LDA gives NaLiSn2Br6 [R3] a calculated band gap of 2.7 eV.
HSE12 predicts that SrPd2SiSb [I4mm] has a bulk modulus of 89 GPa.